an isolated pair of neutral Kr atoms (lowest electronic state found, spin-unrestricted) was studied in scalar-relativistic Hartree-Fock (remark: unlike r2SCAN's), where its net number of unpaired spins (1.6 Å apart) equals 2.

C2H2 adsorbed on RhSi(011) (MnP type, b < a < c setting) with Si termination was studied in optB88-vdW//rev-vdW-DF2 (remark: the same calculation in rev-vdW-DF2 missed its lab check on binding energies), where its harmonic free energy of adsorption at 10 Pa (200 °C) equals -0.84 eV, its harmonic free energy of adsorption at 10 Pa (300 °C) equals -0.57 eV and its harmonic free energy of adsorption at 10 Pa (400 °C) equals -0.31 eV.

An O atom (of a hydroxyl; neighbours Zn at 2.11 Å (which has 4 O), In at 2.24 Å (5 O), Zn at 2.25 Å (4 O); H at 0.975 Å; 0.98 Å from the defect) at interstitial H (charge +1; as a hydroxyl; nearest metals Zn at 2.4 Å, Zn at 2.4 Å, Ga at 2.7 Å, In at 2.9 Å and Zn at 3.4 Å) in low-density a-InGaZnO4 model with ρ = 4.75 g·cm⁻³ was studied in LAK on r2SCAN geometries (remark: such values missed their lab check; a learned potential made the glass), where its quadrupole coupling C_Q of ¹⁷O equals -5.50 MHz and its field-gradient asymmetry η equals 0.17.

TiO2 (anatase, 8 f.u. cell, 2 Ce in place of Ti) (one quasi-random cell, stress-free, space group P-1) was studied in r2SCAN+rVV10 (remark: not checked against measurements; the anatase cell is partly reconstructed), where its mean bond length of Ti equals 1.928 Å, its shortest bond of Ti equals 1.853 Å, its effective coordination number of Ti equals 5.6, its largest displacement of Ti from its ideal site equals 0.81 Å, its mean bond length of Ce equals 2.281 Å and its shortest bond of Ce equals 2.195 Å.

Within DFT (r2SCAN), a Zn atom (bonded to 4 O; 3.93 Å from the defect) at an O vacancy holding one H (charge +1; as H on metal; the missing O was bonded to 1 Ga and 2 Zn; nearest metals Ga at 1.9 Å, Zn at 2.0 Å, Zn at 2.6 Å, Zn at 2.8 Å and Zn at 2.9 Å) in amorphous Ga-Zn oxide (Ga:Zn = 1:5) (remark: not checked against measurements; a learned potential made the glass; includes a lasting rearrangement of the glass; without the cell's charged background, about 0.2 eV higher per unit of positive charge; with the core hole its sign may differ) is found to have an initial-state Zn 1s binding-energy shift (relative to its element's mean in the defect-free film) of -0.21 eV and an initial-state Zn 1s binding-energy shift (relative to the same atom without the defect) of 0.07 eV.

Within r2SCAN+rVV10, yttrium-doped wurtzite Al0.75Sc0.25N (2.08% of cation sites) (stress-free, one quasi-random Al35Sc12YN48 cell, uniform polarization reversal through the layered hexagonal structure) (remark: this method missed its lab check; real films switch at far lower fields) is found to have an intrinsic coercive field from the path's steepest slope (forward) of 17.5 MV/cm and an intrinsic coercive field from the path's steepest slope (backward) of 16.7 MV/cm.

Ru(CH3C(O)CHC(CH2)O)(acac)(CO)2 adsorbed on Ru(0001) (acac: acetylacetonate) was studied in rev-vdW-DF2 (remark: this method missed its lab check), where its formation energy (against Ru(s), CH4(g), H2O(g) and H2(g)) equals 10.51 eV.

the reaction Ni(iPr-dad)2* → Ni(CH3CH(CH3)NCHCHNC(CH3)CH3)(iPr-dad)* + H* on Al/Ni-terminated NiAl(110) precovered with 12.2 Al per nm² (1.64 nm² cell, iPr-dad: 1,4-diisopropyl-1,4-diazabutadiene) was studied in harmonic transition-state theory on rev-vdW-DF2 (remark: this method missed its lab check on clean surfaces' barriers; may be too fast, as any rise to the separated fragments isn't counted), where its log10 of the forward rate constant in s⁻¹ (200 °C) equals 6.5, its log10 of the forward rate constant in s⁻¹ (300 °C) equals 7.6, its log10 of the forward rate constant in s⁻¹ (400 °C) equals 8.3 and its log10 of the reaction probability per collision from the gas (300 °C) equals -0.9.

Within CCSD(T)//ωB97X-D3(BJ), dissociative ionization of gaseous LuOF into LuO + F⁺ + 2 e⁻ by electron impact (remark: not checked against measurements) is found to have a thermochemical threshold energy at 0 K of 23.00 eV.

Y,Ta-codoped polar orthorhombic HfO2 (Pca2₁) with 3.12% Y and 3.12% Ta on the cation sites (stress-free, one quasi-random Hf30YTaO64 cell, uniform polarization reversal through the tetragonal structure) was studied in DFT (PBEsol) (remark: the same calculation in r2SCAN+rVV10 missed its lab check; real films switch at far lower fields), where its intrinsic coercive field from the path's steepest slope (forward) equals 17.2 MV/cm and its intrinsic coercive field from the path's steepest slope (backward) equals 18.3 MV/cm.

Within DFT (r2SCAN), B on N's site in beta-Si3N4 (space group P63/m) (on the 2c site with 3 Si neighbours at a mean 1.73 Å) is found to have a Bader charge of the B atom (defect charge +2) of -0.55 e, a Bader charge of the B atom (defect charge +1) of -1.17 e, a Bader charge of the B atom (defect charge 0) of -1.77 e, a Bader charge of the B atom (defect charge -1) of -2.53 e and a Bader charge of the B atom (defect charge -2) of -2.98 e.

a shorted capacitor of polar (Pca21) Hf0.5Zr0.5O2 (001) on W(110) and under Mo(110) (8 cation planes thick, ordered alloy, bcc W and bcc Mo strained to fit the film, abrupt single-domain model, polarization counted from cubic fluorite) was studied in r2SCAN+rVV10 (remark: not checked against measurements), where its energy difference between the polarities (polarized up minus down) equals 0.16 J/m² and its voltage on the top electrode that makes both polarities equally stable (to first order) equals -0.14 V.

Within HSE06 + one-dimensional multiphonon theory, Ag on Hf's site in monoclinic HfO2 (space group P21/c) (net spin 1 μB at charge 0 and 0 μB at charge -1) (remark: one charge is never the lowest (negative U); the host also self-traps holes; from an extrapolated curve; other routes probably dominate; such values missed their lab check badly, and real capture can be far faster) is found to have a direct multiphonon capture cross-section at 300 K (hole capture at charge -1) of 9.4e-15 cm², a direct multiphonon capture cross-section at 150 K (hole capture at charge -1) of 2.2e-14 cm², a direct multiphonon capture cross-section at 450 K (hole capture at charge -1) of 5.5e-15 cm², a direct multiphonon capture coefficient at 300 K (hole capture at charge -1) of 6.2e-08 cm³/s and an activation energy of the capture cross-section near 300 K (hole capture at charge -1) of -0.03 eV.

Within ωB97M-V//ωB97X-D3(BJ), the gas-phase unimolecular decomposition of the AlH2I cation to AlHI + H⁺ (remark: not checked against measurements) is found to have a dissociation energy at 0 K of 7.56 eV.

a slab of Pca2_1 Hf0.5Zr0.5O2(001) in contact on both sides with the Si face of short-circuited CoSi2(001) electrodes (4 cation planes thick, ordered alloy, fluorite-type CoSi2 strained to fit the film, abrupt single-domain model, polarization counted from cubic fluorite, at the interface that the polarization points away from) was studied in r2SCAN+rVV10 (remark: not checked against measurements; the electrode is strained by up to 5.1%), where its areal density of contacts from the film's O to the electrode's Si equals 7.6 per nm², its shortest length of contacts from the film's O to the electrode's Si equals 1.68 Å, its mean length of contacts from the film's O to the electrode's Si equals 1.68 Å, its areal density of contacts from the film's Zr to the electrode's Si equals 7.6 per nm², its shortest length of contacts from the film's Zr to the electrode's Si equals 3.14 Å and its mean length of contacts from the film's Zr to the electrode's Si equals 3.25 Å.

Within ωB97M(2)//PBE0-D3(BJ), the gas-phase reaction GeMeCl3 → GeCl3 + Me is found to have a bond dissociation enthalpy at 298 K of 339.4 kJ/mol.

InGaZnO4 in the R3m structure with 25% Y occupancy of the In positions (dopant density 3.1×10²¹ cm⁻³) (crystal with Ga and Zn in separate layers, periodic array of neutral dopants, at the undoped r2SCAN lattice, no spin-orbit coupling) was studied in DFT (r2SCAN) (remark: not checked against measurements), where its shift of the valence band edge on doping (aligned at the host's cores) equals -0.023 eV, its spectral weight kept by the valence band edge equals 99 %, its share of the valence band edge on Y equals 0.2 %, its shift of the conduction band edge on doping (aligned at the host's cores) equals 0.296 eV, its spectral weight kept by the conduction band edge equals 90 % and its share of the conduction band edge on Y equals 1.8 %.

Within optB88-vdW//rev-vdW-DF2, (CH3)3CNH2 on the (111) surface of iridium (remark: the same calculation in rev-vdW-DF2 missed its lab check on binding energies) is found to have a harmonic free energy of adsorption at 10 Pa (200 °C) of -0.26 eV, a harmonic free energy of adsorption at 10 Pa (300 °C) of 0.01 eV and a harmonic free energy of adsorption at 10 Pa (400 °C) of 0.27 eV.

a defect of charge +2 consisting of holes self-trapped as a peroxide in an amorphous oxide of indium, gallium and zinc in the atomic ratio 3:1:1 (on atoms within a few Å of an O site at the top of the valence band, originally bonded to Zn at 1.88 Å, Zn at 1.97 Å, In at 2.09 Å) was studied in DFT (r2SCAN) (remark: a learned potential made the glass; not checked against measurements, and a related check on crystals missed; one site in one model; the holes would rather be in the valence band), where its transition level below conduction band (+2/0) equals 1.42 eV and its transition level above valence band (+2/0) equals -0.19 eV.

A Zn atom (neighbours O at 1.94, 2.01, 2.02 and 2.07 Å; H at 1.72 Å; nearest metal Zn at 2.99 Å; 1.72 Å from the defect) at interstitial H (charge 0; as H on metal; nearest metals Zn at 1.7 Å, Zn at 2.4 Å, In at 2.8 Å, In at 3.1 Å and Zn at 3.2 Å) in a-InZnO (In:Zn = 2:1) was studied in DFT (r2SCAN) (remark: a learned potential made the glass; the structure isn't a minimum in HSE06; this form is never the stable one in HSE06), where its net s spin on the atom (in its PAW sphere) equals -0.006 electrons, its net p spin on the atom (in its PAW sphere) equals 0.003 electrons and its net d spin on the atom (in its PAW sphere) equals 0.074 electrons.

Within DFT (PBEsol), TlS (space group #166) (r2SCAN structure) (remark: without dispersion, so weakly bound layers or chains may lie too far apart; it has a gap, or nearly one, in some functional, so may be no metal) is found to have a ballistic conductance per area (across the (0001) plane) of 0.0826 ×10¹⁵ S/m², a ballistic conductance per area (across the (10-10) plane) of 0.0410 ×10¹⁵ S/m², a ballistic conductance per area (across the (11-20) plane) of 0.0403 ×10¹⁵ S/m² and a ballistic conductance per area (across the (10-11) plane) of 0.0416 ×10¹⁵ S/m².

the gas-phase reaction GeH3(NEt2) → GeH3(NHEt) + C2H4 was studied in transition-state theory on PBE0-D3(BJ) (remark: not checked against measurements), where its log10 of the high-pressure rate constant in s⁻¹ (200 °C) equals -15.8, its log10 of the high-pressure rate constant in s⁻¹ (300 °C) equals -10.7 and its log10 of the high-pressure rate constant in s⁻¹ (400 °C) equals -7.1.

Within ωB97M-V//ωB97X-D3(BJ), the gas-phase dissociation SbPhCl2⁻ → SbPhCl + Cl⁻ (remark: not checked against measurements) is found to have a dissociation energy at 0 K of 1.50 eV.

Within ωB97M-V//ωB97X-D3(BJ), the gas-phase dissociation Zr(NH2)(NMe2)2⁺ → Zr(NH2)(NMe2)⁺ + NMe2 (remark: not checked against measurements) is found to have a dissociation energy at 0 K of 4.26 eV.

Within RPBE//r2SCAN+rVV10, the reaction SiH2Cl2(g) → SiHCl2* + H* (dissociative adsorption) at the two atoms of one dimer (bare Si and bare Si) on Si0.75Ge0.25 (001) surface, 2×1 reconstruction, no adsorbates (2.41 nm² cell) (remark: not checked against measurements; one random arrangement of the alloy) is found to have an adsorption energy before reaction (negative if bound) of 0.20 eV and a reaction energy (from the separated reactants to the product) of -1.60 eV.

the first intermediate in the aqueous cleavage of the Ti-N bond of Ti(OH)3-NHTi(OH)3 (a cluster model of the oxidised surface of a nitride of Ti) by two HF (3 further explicit waters, etchant at 1 mol/L, its parts already together, a path on which the metal first binds the new group; at this point: with the bond whole and a new group other than water on the metal) was studied in ωB97M-V/SMD//B3LYP-D4, where its Ti-N Wiberg bond order (bond to the leaving group) equals 0.48, its intrinsic atomic orbital charge on the central Ti equals 1.45 e, its intrinsic atomic orbital charge on the leaving N equals -0.93 e and its Ti-F Wiberg bond order (new bond) equals 0.59.

Co adatom on a free-standing 1T-HfSe2 monolayer containing a single top-layer Se vacancy (where it lands from above, in a periodic sheet of 47 atoms) was studied in HSE06+rVV10 on r2SCAN+rVV10 geometries (remark: the spin state depends on the k-mesh), where its highest filled level relative to the vacuum (on the atom's side) equals -4.94 eV and its lowest empty level relative to the vacuum (on the atom's side) equals -4.67 eV.

An In atom (bonded to 5 O and 1 H; to 6 O without the defect; 2.01 Å from the defect) at interstitial H (charge -1; as H on metal; nearest metals In at 2.0 Å, In at 2.0 Å, In at 2.3 Å, Zn at 3.0 Å and Zn at 3.0 Å) in In-Ga-Zn oxide (amorphous, 4:2:3 metal atomic ratio) was studied in DFT (r2SCAN) (remark: such values missed their lab check, which had only other elements; a learned potential made the glass; usually not the lowest form at this charge; includes a lasting rearrangement of the glass; the sign means little, as η is near 1), where its quadrupole coupling C_Q of ¹¹⁵In equals 221 MHz and its field-gradient asymmetry η equals 0.98.

the isolated neutral Fe–Sn diatomic system (lowest electronic state found, relative to the separate atoms) was studied in scalar-relativistic CCSD(T) (remark: not checked against measurements), where its interaction energy (2.2 Å apart) equals -0.842 eV.

Within r2SCAN-D4//ωB97X-D3(BJ), the gas-phase ion-pair formation e⁻ + Se(NH2)(NEtMe) → Se(NEtMe)⁺ + NH2⁻ + e⁻ (remark: not checked against measurements) is found to have a thermochemical threshold energy at 0 K of 9.07 eV.

a Si dangling bond (backed by two O and one Si) with added SH near the interface of SiO2 on Si(110) (1.4 Å into the amorphous SiO2 from interface 1) was studied in DFT (r2SCAN) (remark: one site in one model; this method missed its lab check), where its S-H bond length (charge state 0) equals 1.343 Å, its harmonic S-H stretch wavenumber (charge state 0) equals 2681 cm-1, its anharmonic S-H stretch wavenumber (charge state 0) equals 2589 cm-1, its harmonic S-D stretch wavenumber (charge state 0) equals 1925 cm-1 and its anharmonic S-D stretch wavenumber (charge state 0) equals 1877 cm-1.

Within r2SCAN+rVV10//rev-vdW-DF2, the step Si3H8* + F* → SiH3SiH2SiH2* + HF* on the Si-terminated (112) facet of the tetragonal phase of WSi2 (remark: the same calculation in rev-vdW-DF2 missed its lab check) is found to have an activation barrier from the separately adsorbed reactants of 2.03 eV.